First-principles data

According to HSE, an O vacancy holding one H (charge 0; as H on metal; the missing O was bonded to 2 In and 2 Zn; nearest metals Zn at 1.9 Å, Zn at 2.1 Å, In at 2.1 Å, In at 2.3 Å and In at 3.7 Å) in a-InGaZnO (In:Ga:Zn = 5:1:6) (remark: not checked against measurements; a learned potential made the glass) has an E(q) − [E(q+1) + E(q−1)]/2 (positive means charge state q is never stable) of 1.33 eV.
According to HSE, an O vacancy (charge +1; the missing O was bonded to 2 Ga and 1 Zn; nearest metals Ga at 1.8 Å, Zn at 2.1 Å, Ga at 2.7 Å, Zn at 3.1 Å and Zn at 3.6 Å) in amorphous InGaZnO4 of low density (5.24 g/cm³) (remark: not checked against measurements; a learned potential made the glass) has an E(q) − [E(q+1) + E(q−1)]/2 (positive means charge state q is never stable) of 0.66 eV.
According to HSE, an O vacancy holding one H (charge 0; as H on metal; the missing O was bonded to 3 Ga; nearest metals Ga at 1.9 Å, Ga at 2.0 Å, Ga at 3.0 Å, Ga at 3.0 Å and Ga at 3.0 Å) in glassy Ga$_{2}$O$_{3}$ (remark: not checked against measurements; a learned potential made the glass) has an E(q) − [E(q+1) + E(q−1)]/2 (positive means charge state q is never stable) of 0.89 eV.
At the HSE level, an O vacancy holding one H (charge 0; as H on metal; the missing O was bonded to 1 Ga and 3 Zn; nearest metals Ga at 1.8 Å, Zn at 1.9 Å, Zn at 2.2 Å, Zn at 2.7 Å and Zn at 3.3 Å) in a-InGaZnO (In:Ga:Zn = 1:3:6) (remark: not checked against measurements; a learned potential made the glass) shows an E(q) − [E(q+1) + E(q−1)]/2 (positive means charge state q is never stable) of 1.03 eV.
At the HSE level, an O vacancy holding one H (charge 0; as H on metal; the missing O was bonded to 1 Ga and 3 Zn; nearest metals Zn at 1.7 Å, Zn at 1.9 Å, Zn at 2.3 Å, Ga at 2.7 Å and Zn at 3.3 Å) in non-crystalline Ga-Zn oxide of metal composition Ga:Zn = 1:2 (remark: not checked against measurements; a learned potential made the glass) shows an E(q) − [E(q+1) + E(q−1)]/2 (positive means charge state q is never stable) of 1.07 eV.
At the HSE level, an O vacancy (charge +1; the missing O was bonded to 1 In, 2 Ga and 1 Zn; nearest metals Ga at 1.8 Å, Ga at 2.3 Å, In at 2.3 Å, Zn at 2.8 Å and Ga at 3.4 Å) in a-InGaZnO (In:Ga:Zn = 2:3:1) (remark: not checked against measurements; a learned potential made the glass) shows an E(q) − [E(q+1) + E(q−1)]/2 (positive means charge state q is never stable) of 1.02 eV.
At the HSE level, an O vacancy holding two H (charge +1; as two H on metals; the missing O was bonded to 2 Ga and 1 Zn; nearest metals Zn at 1.8 Å, Ga at 1.9 Å, Ga at 2.2 Å, Ga at 3.0 Å and Ga at 3.3 Å) in non-crystalline Ga-Zn oxide of metal composition Ga:Zn = 2:1 (remark: not checked against measurements; a learned potential made the glass; the structure isn't a minimum in HSE06) shows an E(q) − [E(q+1) + E(q−1)]/2 (positive means charge state q is never stable) of 2.48 eV.
According to HSE, an O vacancy (charge +1; the missing O was bonded to 1 Ga and 2 Zn; nearest metals Zn at 1.5 Å, Zn at 1.8 Å, Ga at 2.9 Å, Zn at 3.0 Å and Zn at 3.5 Å) in non-crystalline Ga-Zn oxide of metal composition Ga:Zn = 1:5 (remark: not checked against measurements; a learned potential made the glass; it may ionize in a larger cell) has an E(q) − [E(q+1) + E(q−1)]/2 (positive means charge state q is never stable) of 0.54 eV.